First-principles data

tetragonal Hg₂Zr in P4/mmm | r2SCAN | net magnetic moment μ 0.0 μB per atom
cubic FK₃Te (110) surface in Pm3̄m | band alignment in G0W0 (on r2SCAN's bands) (remark: about 0.7 eV more on a face of like energy) | ionisation potential of the most stable crystal face from one-shot GW 3.93 eV | EA (G0W0) -0.78 eV
Ga2AlGe3As3O18 in P321 | r2SCAN+rVV10 | modulus of rigidity 154 GPa | Young's modulus 385 GPa
tetragonal Bi₂O₂Se in I4/mmm | r2SCAN+D4 | weighted surface energy γ̄ (Wulff shape) 0.62 J m⁻² | fractional area of the dominant set of symmetry-equivalent faces on the Wulff polyhedron 31 % | flatness of the equilibrium crystal shape 1.06 | equilibrium crystal shape (ECS) elongation 1 | Wulff shape sphericity Ψ 0.97 | ΔE_f (5 nm particle) -1.010 eV atom⁻¹